First-principles data

pyrochlore KOs2O6, neutral K vacancy, K-rich; r2SCAN; ΔE_f: 3.61 eV
Mg2Rh5AlB2 (P4/mbm), neutral B vacancy, B-rich; r2SCAN; ΔE_f: 1.87 eV
ZnInGeAs3 (Cm); r²SCAN+rVV10 with HSE06 band edges; p-type pinning level above the valence band edge: -0.27 eV; n-type doping limit (E_CBM − E_F): -0.26 eV
Mn2FeB2 (P4/mbm), (110)-oriented surface, terminated by Mn over 2 Fe and, on the other side, terminated by B over Mn2B2; r2SCAN; mean specific surface energy: 3.22 J m-2; mean direction-averaged surface stress (tensile positive): 3.0 N/m
AlV3O9 (C2/c), Mg atom occupying an Al lattice site, in the growth that favours it most; r²SCAN with HSE06 band edges; formation energy with the Fermi level at midgap: 1.05 eV
KLiYF5 (P21/c), (010) surface, ending in F over Li, from the bulk band edges; r2SCAN; electron affinity (EA): 0.59 eV
δ-BiB3O6, B vacancy, site 4a at 0.0 0.82 0.08, in the growth that favours it most; r²SCAN with HSE06 band edges (remark: further charges may be stable); formation energy with the Fermi level at midgap: 1.30 eV
alpha-quartz SiO2 (P3221), vacancy of O next to a vacancy of O; HSE06 (remark: v_O–v_O(+4) may not be converged); E_b (positive if bound) for E_F at the VBM: 0.59 eV